Simulation summary

When monoclinic Ti₂Sn₂S₇Te (Pm) is calculated with PBE+D3(BJ) (remark: doubtful), the density of states within about 0.4 eV of the Fermi level is 0.166 states/eV per atom.
When NaCl-type zirconium monoarsenide is calculated with LDA, the density of states within about 0.4 eV of the Fermi level is 0.520 states/eV per atom.
We ran SCAN on monoclinic Hf₅N₅O₂ (C2/m) and found that its density of states within about 0.4 eV of the Fermi level is 0.096 states/eV per atom.
When ScAl2Ru3 (P-3m1) is calculated with PBE, the density of states within about 0.4 eV of the Fermi level is 0.850 states/eV per atom, the shear modulus (Hill average) is 77.45 GPa, the Young's modulus (Hill average) is 203.1 GPa, the highest zone-centre vibration of the computed cell is 305.1 cm⁻¹, the Drude plasma energy (mean over directions) is 4.440 eV and the Drude plasma energy (in the basal plane) is 4.715 eV.